We ran PBEsol on Hf incorporated on the Ti sublattice in Ge7Ni16Ti6 in Fm-3m (1 out of 6) and found that its density of states within about 0.4 eV of the Fermi level is 0.691 states/eV per atom.
We ran PW91 on a neutral Al interstitial in Al5GaN6 in Cm (36-site supercell) and found that its net spin moment of the cell is 1 μB and its largest spin moment on one atom is 0.251 μB.